Formula & Case & Theory & Remark & Result \\
\hline
amorphous HfO2 with 6.7 OH per nm² & reaction O-[C6H12BO2]* + HfCl4 → O-HfCl3* + [C6H12BO2]Cl at a full inhibitor layer of pinacolborane (bound by HBpin + H* → BC6H12O2* + H2; 3.3 per nm²), 1.19 nm² cell, gas at 10 Pa & transition-state theory on rev-vdW-DF2//r2SCAN+rVV10 & not checked against measurements; a surface atom is drawn up, over an unknown barrier; an unconfirmed saddle; includes a rearrangement of the surface; one patch of a glass that a learned potential made; other bonds change too; the top may be a constrained point on the way into the layer; with estimated vibrations & Arrhenius activation energy of the reaction from the adsorbed state (250 °C) 1.52 eV; log10 of the rate constant of the reaction from the adsorbed state in s⁻¹ (250 °C) -3.3; log10 of the reverse rate constant in s⁻¹ (250 °C) 1.4; log10 of the reaction probability per collision (250 °C) -17.1 \\
bare TiN(100) surface & reaction [C4H3S]* + Mo(CO)6 → [C4H3S]Mo(CO)5* + CO at a full inhibitor layer of thiophene (bound by thiophene → C4H3S* + ½ H2; 3.9 per nm²), less one molecule per cell,, 1.78 nm² cell, gas at 10 Pa & transition-state theory on rev-vdW-DF2//r2SCAN+rVV10 & not checked against measurements; from a constrained structure, not a true saddle; with estimated vibrations & Arrhenius activation energy of the reaction from the adsorbed state (250 °C) 1.91 eV; log10 of the rate constant of the reaction from the adsorbed state in s⁻¹ (250 °C) -5.3; log10 of the reaction probability per collision (250 °C) -16.8 \\